First-principles data

* Pd3 Ti2 (#12), Ag substituting for Ti, 1 in 12: DFT (PBEsol) density of states within about 0.4 eV of the Fermi energy 0.819 states/eV per atom
* C1 N1 Nb1 Zr1 (#156): TASK density of states within about 0.4 eV of the Fermi energy 0.242 states/eV per atom
* CoAg4Al3 (Pmm2): BEEF-vdW density of states within about 0.4 eV of the Fermi energy 0.453 states/eV per atom
* Heusler Co$_2$FeSi, Pt substituting for Si, 1 in 8: r2SCAN meta-GGA (remark: doubtful: two programs disagree under PBEsol) density of states within about 0.4 eV of the Fermi energy 0.324 states/eV per atom, total spin magnetic moment of the cell 44.38 μ_B
* Ge1 Pd1 Ti1 (#189): LAK density of states within about 0.4 eV of the Fermi energy 0.551 states/eV per atom
* Hf1 Mn2 Pt9 (#123), neutral vacancy on the Pt sublattice (site 2 of 4), 24-atom cell: mBEEF density of states within about 0.4 eV of the Fermi energy 0.650 states/eV per atom, spin polarization near the Fermi level 19.16 %, total spin magnetic moment of the cell 17.34 μ_B, largest atomic spin magnetic moment 4.195 μ_B
* Nb2 S8 Sn1 Ti1 (#5), Li substituting for Sn, 1 in 4: vdW-DF3-opt2 density of states within about 0.4 eV of the Fermi energy 0.316 states/eV per atom
* Al6 Nb1 Ti5 (#71): HSE06 hybrid DFT density of states within about 0.4 eV of the Fermi energy 0.523 states/eV per atom